AlBrI<sub>2</sub> in Cm, no. 8, Al<sub>i</sub> (q = 0), 36-atom cell
functional: r2SCAN+D4
net μ<sub>spin</sub> per cell: 1 Bohr magnetons
largest on-site spin moment: 0.203 Bohr magnetons

Ba<sub>5</sub>Pt<sub>2</sub>In in Fmmm, no. 69, V<sub>In</sub> (q = 0), 32-atom cell, from the pure elements
functional: DFT-PBEsol
defect formation enthalpy ΔH<sub>f</sub>: 1.23 eV

Mn<sub>2</sub>Ag<sub>13</sub>Bi<sub>6</sub>O<sub>18</sub> in R3m, no. 160, far pair
functional: SCAN+rVV10
remark: doubtful: it includes the strain energy of another functional's geometry
E(pair) − E(isolated defects): 1.561 eV

MgCuAgTiS<sub>4</sub> in I-4, no. 82
functional: DFT-r2SCAN
elastic constant C<sub>33</sub>: 83.59 GPa
elastic constant C<sub>44</sub>: 22.72 GPa
mixing enthalpy with respect to I-4 MgAg<sub>2</sub>TiS<sub>4</sub> and I-4 MgCu<sub>2</sub>TiS<sub>4</sub>: 0.010 meV per atom
Poisson's ratio (Voigt–Reuss–Hill average): 0.384
longitudinal sound velocity v<sub>l</sub> (polycrystalline): 5.020 km/s
transverse sound velocity v<sub>t</sub> of the polycrystalline aggregate: 2.177 km/s

In8PAs7 in R3m
functional: MACE-MPA-0 (machine-learned potential)
G<sub>VRH</sub>: 21.38 GPa
aggregate Young's modulus Y (VRH): 56.72 GPa
elastic constant C<sub>11</sub>: 89.81 GPa
elastic constant C<sub>12</sub>: 40.07 GPa
elastic constant C<sub>13</sub>: 33.65 GPa
elastic constant C<sub>33</sub>: 96.52 GPa

LiAuC<sub>2</sub> in P-6m2, no. 187
functional: DFT-r2SCAN
G<sub>VRH</sub>: 25.67 GPa
aggregate Young's modulus Y (VRH): 66.76 GPa
elastic constant C<sub>11</sub>: 35.65 GPa
elastic constant C<sub>12</sub>: 22.18 GPa
elastic constant C<sub>13</sub>: 5.47 GPa
elastic constant C<sub>33</sub>: 613.9 GPa

HfTiPd4Al2 in P-6m2, Si substituting for Al, 1 in 8
functional: PET-OMat-S (machine-learned potential)
ΔE<sub>sub</sub>: 0.27 eV

Ca<sub>4</sub>Pd<sub>2</sub>Au(0001) surface in R-3m, no. 166, 8.1 Å film
functional: DFT-PBEsol
D(E) averaged from about 0.2 eV below to about 0.2 eV above E<sub>F</sub>: 0.610 states/eV per atom